Simulation summary

Q: What does r2SCAN give for Ba4Cu2O7 in P21/c?
A: The elastic stiffness constant C11 is 164 GPa, the elastic stiffness constant C12 is 59.4 GPa, the elastic stiffness constant C13 is 70.0 GPa, the elastic stiffness constant C22 is 137 GPa, the elastic stiffness constant C23 is 53.7 GPa and the elastic stiffness constant C33 is 145 GPa.

Q: What does r2SCAN give for ScGa6Al2 in P21/c?
A: The Sc-site V_zz is -1.08 ×10²¹ V/m², the EFG asymmetry (Sc) is 0.34, the abs(C_Q) for Sc is 5.76 MHz, the max. NQR freq. (Sc) is 1.22 MHz, the Al-site V_zz is 1.52 ×10²¹ V/m² and the EFG asymmetry (Al) is 0.89.

Task: estimate the r2SCAN result for Y5Ir2O12 in C2/m.
Answer: average QTAIM atomic volume of Y 12.6 Å^3, average QTAIM atomic volume of Ir 11.5 Å^3 and average QTAIM atomic volume of O 13.8 Å^3

Q: What does r2SCAN give for LaZn4Ga3 in P4/mmm?
A: The reflectance at 450 nm is 60 %, the reflectance at 550 nm is 56 %, the reflectance at 633 nm is 52 % and the reflectance at 650 nm is 51 %.

Q: What does r2SCAN give for DyRh3Si2 in P6/mmm?
A: The average interband dielectric loss factor ε″ over the 800–2500 nm band is 30.

Q: What does r2SCAN give for HfPd2Pt5 in Fmmm?
A: The average interband dielectric loss factor ε″ over the 800–2500 nm band is 61.

Q: What does r2SCAN give for Ca2Ir2Zn in C2/c?
A: The computed E_g is 0.00 eV.

Task: estimate the r2SCAN result for ZnIn6Sn in C2/m.
Answer: cell volume per atom 25.5 Å³/atom

Q: What does r2SCAN give for hafnium tetrafluoride (HfF4) in I41/amd?
A: The Hf-site V_zz is 16.0 ×10²¹ V/m², the EFG asymmetry (Hf) is 0.00, the abs(C_Q) for Hf is 1304 MHz, the max. NQR freq. (Hf) is 279 MHz, the F-site V_zz is 6.95 ×10²¹ V/m² and the EFG asymmetry (F) is 0.12.

Task: estimate the r2SCAN result for Cu5AlSi2 in Pbam.
Answer: enthalpy of formation -0.04 eV/atom

Task: estimate the r2SCAN+SOC result for BaSe2S in Cc.
Answer: valence-band spin splitting 8 meV, linear-in-k valence-band spin-splitting parameter 0.13 eV Å, spin splitting of the conduction band 0.00 meV and CB spin-splitting coefficient α 0.06 eV Å

Q: What does r2SCAN give for WRh2Pt in I4/mmm?
A: The Rh-site V_zz is -0.73 ×10²¹ V/m² and the EFG asymmetry (Rh) is 0.00.